At the MS2 level, Nb₁₂BiSb₃ (space group Fm3̄) (remark: doubtful: it includes the strain energy of another functional's geometry) shows a ΔE_mix vs. Pm3̄n Nb₃Bi and Pm3̄n Nb₃Sb of 0.482 meV atom⁻¹.